DFT results

orthorhombic MgMoSb2 [Pmma, No. 51]
functional: r2SCAN+rVV10
ρ_calc: 6.48 g/cm³
cohesive energy (E_coh): 3.39 eV atom⁻¹
Fermi-level density of states: 0.262 per eV per atom

AlV3S6 [P-1]
functional: r2SCAN
ρ_calc: 3.49 g/cm³
ΔE vs. competing phases: 75 meV atom⁻¹
cohesive energy (E_coh): 4.70 eV atom⁻¹
Fermi-level density of states: 0.18 per eV per atom

monoclinic Ta2VBi [P21/m, No. 11]
functional: r2SCAN+rVV10
ρ_calc: 12.10 g/cm³
ΔE vs. competing phases: 90 meV atom⁻¹
cohesive energy (E_coh): 6.00 eV atom⁻¹
Fermi-level density of states: 0.84 per eV per atom

YMgAuO3 [C2/m]
functional: r2SCAN
ρ_calc: 6.26 g/cm³
ΔE vs. competing phases: 277 meV atom⁻¹
cohesive energy (E_coh): 5.34 eV atom⁻¹

triclinic Au5SbS4 [P1, No. 1]
functional: r2SCAN+rVV10
ρ_calc: 8.80 g/cm³
ΔE vs. competing phases: 76 meV atom⁻¹
cohesive energy (E_coh): 3.46 eV atom⁻¹

monoclinic Hf2TiN4 [C2/m, No. 12]
functional: r2SCAN
ρ_calc: 9.85 g/cm³
ΔE vs. competing phases: 53 meV atom⁻¹
Fermi-level density of states: 0.02 per eV per atom

cubic TiV3N4 [Pm-3m, No. 221]
functional: r2SCAN
ρ_calc: 5.84 g/cm³
cohesive energy (E_coh): 6.16 eV atom⁻¹
Fermi-level density of states: 0.487 per eV per atom

tetragonal ZnP [P42/mnm, No. 136], no spin
functional: r2SCAN+rVV10
ρ_calc: 4.30 g/cm³
cohesive energy (E_coh): 2.88 eV atom⁻¹

monoclinic BiAl(BO3)2 [C2, No. 5]
functional: r2SCAN
ρ_calc: 4.35 g/cm³
ΔE vs. competing phases: 26 meV atom⁻¹
cohesive energy (E_coh): 5.99 eV atom⁻¹

monoclinic Bi3GaSe6 [P21/m, No. 11]
functional: r2SCAN+rVV10
ρ_calc: 6.75 g/cm³
ΔE vs. competing phases: 64 meV atom⁻¹
cohesive energy (E_coh): 3.13 eV atom⁻¹

orthorhombic LuCoIn2 [Cmcm, No. 63]
functional: r2SCAN
ρ_calc: 9.51 g/cm³
ΔE vs. competing phases: 81 meV atom⁻¹
cohesive energy (E_coh): 3.74 eV atom⁻¹
Fermi-level density of states: 0.43 per eV per atom

orthorhombic InWN3 [Pbca, No. 61]
functional: r2SCAN
ρ_calc: 8.09 g/cm³
ΔE vs. competing phases: 90 meV atom⁻¹
cohesive energy (E_coh): 5.18 eV atom⁻¹

orthorhombic Au2GeMoO6 [C2221, No. 20]
functional: r2SCAN
ρ_calc: 7.84 g/cm³
ΔE vs. competing phases: 110 meV atom⁻¹
cohesive energy (E_coh): 4.63 eV atom⁻¹
Fermi-level density of states: 0.05 per eV per atom

orthorhombic Mn2Pd [Pnma, No. 62]
functional: r2SCAN
ρ_calc: 8.11 g/cm³
ΔE vs. competing phases: 31 meV atom⁻¹
cohesive energy (E_coh): 3.85 eV atom⁻¹
Fermi-level density of states: 0.54 per eV per atom

Sb2SiTe5 [P2/m]
functional: r2SCAN+rVV10
ρ_calc: 5.67 g/cm³
ΔE vs. competing phases: 47 meV atom⁻¹
cohesive energy (E_coh): 2.94 eV atom⁻¹

Sr5O3 [Cmcm]
functional: r2SCAN
ρ_calc: 3.94 g/cm³
ΔE vs. competing phases: 216 meV atom⁻¹
cohesive energy (E_coh): 4.20 eV atom⁻¹

orthorhombic MgHfAl [Cmcm, No. 63]
functional: r2SCAN
ρ_calc: 6.41 g/cm³
ΔE vs. competing phases: 159 meV atom⁻¹
cohesive energy (E_coh): 4.05 eV atom⁻¹
Fermi-level density of states: 0.56 per eV per atom

tetragonal Ni2ZrO4 [P-4m2, No. 115]
functional: r2SCAN+U
ρ_calc: 5.68 g/cm³
ΔE vs. competing phases: 57 meV atom⁻¹

Pb3Ti2O7 [I4/mmm]
functional: r2SCAN
ρ_calc: 8.63 g/cm³
ΔE vs. competing phases: 67 meV atom⁻¹
cohesive energy (E_coh): 5.40 eV atom⁻¹

MnAl2Ge2 [P-3m1]
functional: r2SCAN
ρ_calc: 4.50 g/cm³
ΔE vs. competing phases: 164 meV atom⁻¹
cohesive energy (E_coh): 3.63 eV atom⁻¹
Fermi-level density of states: 0.14 per eV per atom

tetragonal MgMoO4 [P-421m, No. 113], no spin
functional: r2SCAN+U
ρ_calc: 4.67 g/cm³

tetragonal Ba2SrSc2O6 [I4/mmm, No. 139]
functional: r2SCAN
ρ_calc: 5.18 g/cm³
ΔE vs. competing phases: -5 meV atom⁻¹
cohesive energy (E_coh): 6.18 eV atom⁻¹

orthorhombic La3Nb2Ge2 [Pmmm, No. 47]
functional: r2SCAN
ρ_calc: 5.92 g/cm³
ΔE vs. competing phases: 327 meV atom⁻¹
cohesive energy (E_coh): 4.96 eV atom⁻¹
Fermi-level density of states: 0.73 per eV per atom

1T-Sc2CCl2
functional: r2SCAN
ρ_calc: 3.06 g/cm³
ΔE vs. competing phases: -60 meV atom⁻¹
cohesive energy (E_coh): 5.48 eV atom⁻¹

monoclinic InHfPSe6 [C2/m, No. 12]
functional: r2SCAN+rVV10
ρ_calc: 5.57 g/cm³
ΔE vs. competing phases: 45 meV atom⁻¹
cohesive energy (E_coh): 3.95 eV atom⁻¹

cubic CoO [Pm-3n, No. 223]
functional: r2SCAN+U
ρ_calc: 4.25 g/cm³
ΔE vs. competing phases: 102 meV atom⁻¹
observed: CoO (fcc, Fm-3m): density 6.45 g/cm³

PtZrIrS5 [R-3m]
functional: r2SCAN+rVV10
ρ_calc: 7.09 g/cm³
ΔE vs. competing phases: 167 meV atom⁻¹
cohesive energy (E_coh): 5.22 eV atom⁻¹
Fermi-level density of states: 0.25 per eV per atom

rhombohedral InF3 [R-3c, No. 167]
functional: r2SCAN
ρ_calc: 4.83 g/cm³
ΔE vs. competing phases: -920 meV atom⁻¹
cohesive energy (E_coh): 4.04 eV atom⁻¹
observed: density 4.4 g/cm³, cohesive energy 4.31 eV per atom (heats of formation)

Cu9In5 [P-6m2]
functional: r2SCAN
ρ_calc: 8.62 g/cm³
cohesive energy (E_coh): 3.37 eV atom⁻¹
Fermi-level density of states: 0.321 per eV per atom

hexagonal Mn3C [P6322, No. 182]
functional: r2SCAN
ρ_calc: 6.26 g/cm³
ΔE vs. competing phases: 60 meV atom⁻¹
cohesive energy (E_coh): 4.34 eV atom⁻¹
Fermi-level density of states: 0.73 per eV per atom
observed: Mn3C (Pnma): density 7.53 g/cm³ (X-ray)

triclinic Au2OsO6 [P-1, No. 2], no spin
functional: r2SCAN
ρ_calc: 7.48 g/cm³
cohesive energy (E_coh): 4.14 eV atom⁻¹

orthorhombic Mg3SiPN5 [P212121, No. 19]
functional: r2SCAN+rVV10
ρ_calc: 3.12 g/cm³
ΔE vs. competing phases: 22 meV atom⁻¹
cohesive energy (E_coh): 5.03 eV atom⁻¹